Relaxed structures from a DFT study of an α-In2Se3-type monolayer of In2S3

They can include metastable forms, forms that only their symmetry keeps from distorting, and reference structures, such as a clean host or a free molecule. Many lattices were held, and may come from another functional.

A free-standing sheet (2 In and 3 S atoms), relaxed in r2SCAN+rVV10 with the lattice free:
5
Lattice="3.3464 -1.932 0 3.305 1.8604 0 0 0 21" pbc="T T F"
S 5.378 -0.116 7.465
In 0.932 -0.118 8.679
S 2.807 0.138 10.5
In 5.437 -0.043 12.321
S 0.966 -0.029 13.535

A free-standing sheet (2 In and 3 S atoms), relaxed in r2SCAN with the lattice free:
5
Lattice="3.3691 -1.9451 0 3.3212 1.8622 0 0 0 21" pbc="T T F"
S 5.414 -0.129 7.464
In 0.941 -0.131 8.669
S 2.798 0.148 10.5
In 5.481 -0.049 12.331
S 0.977 -0.033 13.536

A free-standing sheet (2 In and 3 S atoms), relaxed in r2SCAN:
5
Lattice="3.3677 -1.9444 0 3.3677 1.9444 0 0 0 21" pbc="T T F"
S 5.484 -0.01 7.496
In 0.985 -0.049 8.672
S 2.82 0.187 10.5
In 5.474 -0.051 12.328
S 0.954 -0.078 13.504

A free-standing sheet (2 In and 3 S atoms), relaxed in r2SCAN while held at one point of the path of reversal:
5
Lattice="3.3677 -1.9444 0 3.3677 1.9444 0 0 0 21" pbc="T T F"
S 5.484 -0.009 7.501
In 0.984 -0.048 8.677
S 2.819 0.185 10.505
In 5.474 -0.051 12.332
S 0.955 -0.077 13.509

A free-standing sheet (2 In and 3 S atoms), relaxed in PBEsol with the lattice free:
5
Lattice="3.3397 -1.9282 0 3.2957 1.852 0 0 0 21" pbc="T T F"
S 5.365 -0.121 7.471
In 0.928 -0.121 8.692
S 2.798 0.137 10.5
In 5.426 -0.043 12.308
S 0.965 -0.03 13.529

A free-standing sheet (2 In and 3 S atoms), relaxed in LDA with the lattice free:
5
Lattice="3.3063 -1.9089 0 3.2669 1.8406 0 0 0 21" pbc="T T F"
S 5.313 -0.11 7.494
In 0.918 -0.11 8.711
S 2.789 0.129 10.5
In 5.367 -0.04 12.289
S 0.951 -0.029 13.506

A free-standing sheet (6 In and 9 S atoms), loosely relaxed in r2SCAN+rVV10:
15
Lattice="10.0536 -5.8044 0 3.3512 1.9348 0 0 0 21" pbc="T T F"
S 12.055 -4.014 7.48
S 8.798 -1.986 7.502
S 5.254 -0.144 7.543
In 7.68 -3.984 8.63
In 4.18 -2.091 8.674
In 0.847 -0.113 8.752
S 9.426 -3.882 10.496
S 6.552 -1.598 10.543
S 2.78 0.111 10.512
In 12.097 -3.904 12.3
In 8.495 -2.096 12.315
In 5.539 0.059 12.366
S 7.397 -4.033 13.471
S 4.403 -1.9 13.523
S 0.891 -0.033 13.509

A free-standing sheet (4 In and 6 S atoms), loosely relaxed in r2SCAN+rVV10:
10
Lattice="6.7024 -3.8696 0 3.3512 1.9348 0 0 0 21" pbc="T T F"
S 8.57 -1.93 7.496
S 5.077 -0.05 7.494
In 4.002 -2.003 8.633
In 0.734 -0.016 8.718
S 6.345 -1.496 10.518
S 2.648 0.241 10.488
In 8.394 -1.952 12.289
In 5.352 0.139 12.335
S 4.218 -1.815 13.505
S 0.608 -0.018 13.465
